DFT results

Formula & System & Method & Remark & Emission FWHM at 0 K for hole capture in charge state -1 [eV] \\
\hline
monoclinic hafnium dioxide & carbon interstitial defect (C$_\text{i}$), net spin 0 μB at charge 0 and 1 μB at charge -1, in a metastable form at charge 0 & DD-r2SCAN & a lower electronic state was found; one charge is never the lowest (negative U); the host also self-traps holes; such values missed their lab check & 0.60 \\